CaCu4Zn4 (I4/m) / r²SCAN / states at the Fermi level per eV per atom of its element (Ca 3d): 0.55 / states at the Fermi level per eV per atom of its element (Cu 3d): 0.088 / states at the Fermi level per eV per atom of its element (Zn 3d): 0.008
trigonal Er2GeCl2 (P-3m1, no. 164) / r2SCAN+rVV10 / electron mass (in the ab plane): 0.21 m_e / electron mass (along c): 0.99 m_e
Th3P4-type Nd3Se4 / r2SCAN+rVV10 / unscreened plasma energy of free electrons: 2.47 eV / lowest plasmon: 16.15 eV / sunlight absorbed by an opaque piece: 70 % / daylight through a 10 nm film: 75 % / mean interband ε2 from 800 to 2500 nm: 5.7
monoclinic Na2Pb3Cl8 (C2/m, no. 12) / r²SCAN / r2SCAN gap without the coupling: 3.87 eV
orthorhombic Ca2RhP (Amm2, no. 38) / r²SCAN / volume: 22.8 Å³ per atom
Ag6HfF12 (R-3) / r²SCAN / states at the Fermi level per eV per atom of its element (Ag 4d): 1.00 / states at the Fermi level per eV per atom of its element (Hf 5d): 0.025 / states at the Fermi level per eV per atom of its element (F 2p): 0.20
hexagonal AgAuIn2O4 (P-6m2, no. 187) / HSE06 / calculated band gap: 0.73 eV
orthorhombic CsBeCrSe3 (Cmcm, no. 63) / r2SCAN+rVV10 / hole mass (along a): 0.31 m_e / hole mass (along c): 1.7 m_e / hole mass (along b): 11 m_e
trigonal ordered Zr0.5Ti1.5CS (P3m1, no. 156) / r²SCAN / resistivity times mean free path along worst axis: 48.6 ×10⁻¹⁶ Ω m²
tetragonal V2Rh2Pd (P4/mbm, no. 127) / r²SCAN / mean Bader charge (V): 1.20 e / mean Bader charge (Rh): -0.99 e / mean Bader charge (Pd): -0.42 e
orthorhombic Pt2Cu5B (Pbam, no. 55) / r²SCAN / states at Fermi level with spin-orbit coupling: 0.32 per eV per atom / cohesive energy with spin-orbit coupling: 4.56 eV/atom
Ni14AlGe (P4/mmm) / r²SCAN / magnetic moment: 0.50 μB per atom